{"compound": "thermal ALD growth of Rh on the (111) face of rhodium by successive exposures to (η5-cyclopentadienyl)bis(η2-ethene)rhodium, O₂ and NH₃", "system": "doses: 10 Pa for 2 s then 100 Pa for 10 s then 100 Pa for 10 s, with 5 s purges", "method": "a mean-field microkinetic model on rev-vdW-DF2 (worse than guessing on published processes)", "remark": "this model missed its lab check; the model has no sink for the precursor's carbon, so any that stays limits growth; no growth of Rh, with solid C favoured; that may be false, as this functional puts deposition too far uphill; not yet steady", "net Rh atom uptake per ALD cycle at 100 °C [atoms/nm²]": 0.14}